Calculated properties

formula, space group, case, theory, remark, result
C4MoSiV2, "P3m1, trigonal", "biaxially strained by -1.5% in the (0001) plane, cell otherwise fixed", DFT (PBEsol), -, density of states within about 0.2 eV of the Fermi energy 0.497 states/eV per atom; E_strained − E_unstrained 7.349 meV per atom; direction-averaged in-plane stress σip (positive for tension) -7.159 GPa
NbPdPt, Imm2, on the lattice of NbCoPd, HSE06 hybrid DFT, doubtful, density of states within about 0.2 eV of the Fermi energy 0.387 states/eV per atom; mean Fermi speed 5.813 10⁵ m/s
LuAl intermetallic, "Pm-3m, cubic", [001] axis strained uniaxially by -1.6%, HSE06 hybrid DFT, -, "density of states within about 0.2 eV of the Fermi energy 0.337 states/eV per atom; mean Fermi speed 8.010 10⁵ m/s; E_strained − E_unstrained 1.190 meV per atom; σ (uniaxial, tension positive) -1.051 GPa"
BePPb2Sb3Zn, "P1, triclinic", -, SG4, -, density of states within about 0.2 eV of the Fermi energy 0.147 states/eV per atom
gold boride (AuB), "P4/nmm, tetragonal", with the lattice vectors of IrB, HSEsol, -, density of states within about 0.2 eV of the Fermi energy 0.255 states/eV per atom
cobalt carbide (Co2C), "Pnnm, orthorhombic", "biaxially strained by -2.25% in the (001) plane, cell otherwise fixed", HSE06 hybrid DFT, -, density of states within about 0.2 eV of the Fermi energy 0.429 states/eV per atom; E_strained − E_unstrained 19.55 meV per atom; direction-averaged in-plane stress σip (positive for tension) -17.14 GPa
ScPd4CuGa2 intermetallic, "P4/mmm, tetragonal", -, DFT-LDA, -, density of states within about 0.2 eV of the Fermi energy 0.495 states/eV per atom
CuZn2Ga, Pmm2, -, LDA (VWN), -, density of states within about 0.2 eV of the Fermi energy 0.247 states/eV per atom; mean Fermi speed 9.633 10⁵ m/s
TiRhCuGa intermetallic, "F-43m, cubic", (111) in-plane biaxial strain of +1.2%, DFT (PBEsol), -, density of states within about 0.2 eV of the Fermi energy 0.811 states/eV per atom; mean Fermi speed 2.785 10⁵ m/s; E_strained − E_unstrained 3.760 meV per atom; direction-averaged in-plane stress σip (positive for tension) 3.586 GPa
LaPtPb3 intermetallic, "I4mm, tetragonal", -, r2SCAN meta-GGA, -, density of states within about 0.2 eV of the Fermi energy 0.333 states/eV per atom
RePt8 intermetallic, "I4/mmm, tetragonal", -, HSE06 hybrid DFT, -, density of states within about 0.2 eV of the Fermi energy 0.799 states/eV per atom
titanium niobium nitride (Ti2Nb4N3), "Cm, monoclinic", -, mBEEF, -, density of states within about 0.2 eV of the Fermi energy 0.347 states/eV per atom
Al5As3N2, "Imm2, orthorhombic", -, DFT (PBEsol), -, density of states within about 0.2 eV of the Fermi energy 0.060 states/eV per atom
LiO, P42/mmc, on the lattice of AgO, DFT-LDA, -, density of states within about 0.2 eV of the Fermi energy 1.228 states/eV per atom; mean Fermi speed 2.312 10⁵ m/s
Mg2La3In, Cmmm, -, DFT-LDA, -, density of states within about 0.2 eV of the Fermi energy 1.143 states/eV per atom
Ir5Ni intermetallic, "P4/mmm, tetragonal", -, HSE06 hybrid DFT, -, density of states within about 0.2 eV of the Fermi energy 0.655 states/eV per atom